- trigonal Al1 Co2 (P3̄m1): PBEsol cell volume per atom 11.1 Å^3/atom
- SnSiGe2 (P3m1): PBEsol cell volume per atom 24.8 Å^3/atom
- CoCu (C2/m): PBE cell volume per atom 11.5 Å^3/atom
- Rb2FCl (P4/mbm): PBE cell volume per atom 29.0 Å^3/atom